C16H11NO in P-1 by r2SCAN+rVV10 shifted to the HSE06 gap => Abbe value 5.2
triclinic C15H12BrNO2S in P-1, No. 2 by r2SCAN+rVV10 shifted to the HSE06 gap => Abbe value 6.4